Task: estimate the BEEF-vdW result for a Pb atom occupying a Si lattice site in ditantalum silicide (Ta2Si) (I4/mcm) (1 in 8) (remark: doubtful: it includes the strain energy of another functional's geometry).
Answer: energy of substitution 5.03 eV

As measured, CrB (Cmcm) has a work function of 3.02 eV (extrapolated to 0 K from linear high-temperature dependence).
Task: estimate the HISS result for the (100) face of chromium monoboride (CrB) (Cmcm) (8.7 Å film).
Answer: work function φ 4.08 eV

Task: estimate the DFT-PBEsol result for Zn4S3Te (I-42m).
Answer: c33 95.47 GPa, c44 43.22 GPa, maximum phonon frequency at Γ (simulation cell) 316.1 1/cm, polycrystalline Poisson's ratio ν (Hill average) 0.307, polycrystalline P-wave velocity 4.848 km s⁻¹ and transverse wave speed cT in a polycrystalline solid 2.560 km s⁻¹

Task: estimate the HSE06@PBE result for the (001) surface of NaH (Fm-3m) (7.2 Å film).
Answer: ionization energy 4.88 eV